Calculated properties

compound; space group; case; theory; result
LaAuZnAs2; P3m1; Ga substituting for Zn, 1 in 9; HSE06; density of states within about 0.4 eV of the Fermi level 0.106 states/eV per atom
Zr3Pd2In; P4/mmm, No. 123; Pb_In defect, substituted fraction x = 1/4; r2SCAN; density of states within about 0.4 eV of the Fermi level 0.824 states/eV per atom
Nb2CN; Cmc2_1, No. 36; S_N defect, substituted fraction x = 1/8; r2SCAN; density of states within about 0.4 eV of the Fermi level 0.480 states/eV per atom
silver antimony ditelluride; P-3m1, No. 164; -; LDA; density of states within about 0.4 eV of the Fermi level 0.489 states/eV per atom
Hf3VC4; Pm-3m; neutral Hf vacancy, 32-atom cell; r2SCAN; density of states within about 0.4 eV of the Fermi level 0.203 states/eV per atom
BaPt2Au3; P6/mmm, No. 191; -; rMS-RPBEl; density of states within about 0.4 eV of the Fermi level 0.445 states/eV per atom
La6Ag3Au; Amm2; -; PBEsol; "density of states within about 0.4 eV of the Fermi level 1.101 states/eV per atom; shear modulus (Hill average) 19.89 GPa; Young's modulus (Hill average) 51.98 GPa; highest zone-centre vibration of the computed cell 123.4 cm⁻¹; energy of mixing from La3Au2 and La3Ag2 in the I4/mmm structure -1.101 meV/atom; Poisson's ratio (Hill average) 0.307"
Ti2ZrMoSe3S5; Cm, No. 8; -; r2SCAN+rVV10; "density of states within about 0.4 eV of the Fermi level 0.305 states/eV per atom; spin polarisation near the Fermi level 65.49 %; largest spin moment on one atom 1.398 μB; energy of mixing from Ti2ZrMoSe8 and Ti2ZrMoS8 in the C2/m structure 0.071 meV/atom"
HfZr7N8; P-6m2, No. 187; S_N defect (site 1 of 4), with 12.5% sulfur; PBEsol; density of states within about 0.4 eV of the Fermi level 0.317 states/eV per atom
Y2RuFe3; P63/mmc; Hf substituting for Y, 1 in 12; PBEsol; "density of states within about 0.4 eV of the Fermi level 1.062 states/eV per atom; spin polarisation near the Fermi level -16.91 %; net spin moment of the cell 27.92 μB; largest spin moment on one atom 1.875 μB"
TiRu3Al2; P4/mmm, No. 123; neutral Al_Ru defect (next to 8 Al), 24-atom host supercell; PBEsol; density of states within about 0.4 eV of the Fermi level 0.441 states/eV per atom
Zr2TiIr2In3; Amm2, No. 38; -; HSE12s; density of states within about 0.4 eV of the Fermi level 0.271 states/eV per atom
Ba2Mg4Sn3Bi; P-4m2, No. 115; -; rev-vdW-DF2; density of states within about 0.4 eV of the Fermi level 0.202 states/eV per atom
Pd2S3; Pmmn, No. 59; neutral H_i defect, 30-atom host supercell; rVV10; density of states within about 0.4 eV of the Fermi level 0.322 states/eV per atom
MnPdP; P4/nmm, No. 129; neutral V_P defect, 24-atom host supercell; PBEsol; "density of states within about 0.4 eV of the Fermi level 0.575 states/eV per atom; spin polarisation near the Fermi level -5.85 %; net spin moment of the cell 16.88 μB; largest spin moment on one atom 2.337 μB"
AuCu3In; C2/c; -; PBEsol; density of states within about 0.4 eV of the Fermi level 0.277 states/eV per atom
1T-hafnium(IV) telluride; P-3m1, No. 164; Sb_Te defect, substituted fraction x = 1/18; rVV10; density of states within about 0.4 eV of the Fermi level 0.279 states/eV per atom
cubic perovskite BaNbO3; Pm-3m, No. 221; As_Nb defect, substituted fraction x = 1/7; HSE06; density of states within about 0.4 eV of the Fermi level 0.151 states/eV per atom
Ta3WTi2C6; P-1, No. 2; neutral V_Ta defect (site 1 of 2), 24-atom host supercell; r2SCAN+D3(BJ)-ATM; density of states within about 0.4 eV of the Fermi level 0.261 states/eV per atom
Hf4AuC2S; P-6m2, No. 187; -; r2SCAN; density of states within about 0.4 eV of the Fermi level 0.415 states/eV per atom
La3Zn8In3; C2/m, No. 12; neutral La_In defect (8-fold site), 28-atom host supercell; r2SCAN; density of states within about 0.4 eV of the Fermi level 0.511 states/eV per atom
Sc3FeC3; Cmcm, No. 63; neutral V_Sc defect (site 2 of 2), 28-atom host supercell; PBEsol; density of states within about 0.4 eV of the Fermi level 0.571 states/eV per atom
Ta3Ru4Cu; Pmmm, No. 47; -; PBEsol; density of states within about 0.4 eV of the Fermi level 0.454 states/eV per atom
SrNb5O8; P4/m, No. 83; neutral V_O defect (site 2 of 2), 28-atom host supercell; PBEsol; density of states within about 0.4 eV of the Fermi level 0.245 states/eV per atom